DFT results

Compound	Space group	Case	Theory	Result	measured
V2MoRu	Fm-3m	at 3 GPa	r2SCAN	cell length a 6.023 Å; crystal density 9.088 g cm⁻³; mean NN distance 2.608 Å; d_min(Ru–first shell) 2.608 Å; distance from ruthenium to the furthest atom in its first coordination sphere 2.608 Å; volume strain εV -1.133 %	-
chalcopyrite MgSiP2	-	-0.8% uniaxial strain along [001]	PBEsol	cell length a 5.752 Å; lattice constant c 9.996 Å; crystal density 2.297 g cm⁻³; mean NN distance 2.321 Å; d_min(P–first shell) 2.247 Å; distance from phosphorus to the furthest atom in its first coordination sphere 2.247 Å	unstrained MgSiP2 (chalcopyrite, I-42d): a = 5.72, c = 10.12 Å (298 K), density = 2.3 g/cm³ (298 K, X-ray)